With DFT-PBEsol, we obtain for HfTaZn2 (space group P4/mmm) an orientation-averaged ρλ product of 10.47 10⁻¹⁶ Ω m², a basal-plane ρλ of 8.257 10⁻¹⁶ Ω m², a c-axis resistivity–mean free path product of 22.64 10⁻¹⁶ Ω m², a polycrystalline Poisson's ratio ν (Hill average) of 0.309, a polycrystalline longitudinal sound velocity of 4.280 km/s and a transverse elastic wave velocity in the polycrystal of 2.251 km/s.
With AM05, we obtain for CuGa3P2Te2 (space group P-4m2) (in the unit cell of CuGa3P2Se2) a computed energy band gap of 0.22 eV.
Calculations on TiAuZn (space group P4mm) with PET-OMat-S (machine-learned potential) yield an elastic stiffness constant C44 of 69.65 GPa, a polycrystalline Poisson's ratio ν (Hill average) of 0.335, a polycrystalline longitudinal sound velocity of 3.992 km/s, a transverse elastic wave velocity in the polycrystal of 1.990 km/s and an elastic Debye temperature θD of 262.0 K.
With rSCAN, we obtain for Hf3Sn (space group Pm-3m) an average vF of 3.292 10⁵ m/s.